Computed values

1. C40 niobium disilicide(0001) slab in P6222, 8.8 Å film: DFT (PBEsol) vacuum work function 4.05 eV [measured: NbSi2 (P6222): work function = 4.34 eV]
2. SrYPt2P2(11-20) slab in P-3m1, 4.1 Å film: r²SCAN+SOC vacuum work function 3.65 eV
3. cobalt digermanide(101) slab in I4/mcm, 3.8 Å film: r2SCAN meta-GGA vacuum work function 4.78 eV
4. tantalum(0001) slab in P63/mmc, 5.0 Å film: DFT (PBEsol) vacuum work function 3.50 eV [measured: Ta (Im-3m): work function = 4.2 eV (thermionic cathode)]
5. tellurium(111) slab in Pm-3m, 9.1 Å film: HSE06 hybrid DFT vacuum work function 4.61 eV [measured: Te (P3121): work function = 4.7 eV (polycrystal, preferred literature value)]
6. Fe4Ni in R-3m, (0001) surface, 10.0 Å film: DFT (PBEsol) (remark: doubtful) vacuum work function 5.20 eV
7. HfZr2Se3Te3, nanosheet: DFT (PBEsol) vacuum work function 5.02 eV
8. Sc3Pd2Ni in P-3m1, (10-10) surface, 7.9 Å film: HSE06 hybrid DFT vacuum work function 3.25 eV
9. MgMnGe, (100)-oriented film, about 8 Å thick: r2SCAN meta-GGA (remark: doubtful) vacuum work function 4.11 eV
10. La2BiTe(110) slab in I41/amd, 9.2 Å film: DFT (PBEsol) vacuum work function 3.22 eV
11. L12 uranium trialuminide(111) slab, 4.9 Å film: DFT (PBEsol) (remark: not the ground state) vacuum work function 3.70 eV
12. Zn2Ga2Al3 in C2/m, (100) surface, 17.1 Å film: HSE06 hybrid DFT vacuum work function 4.25 eV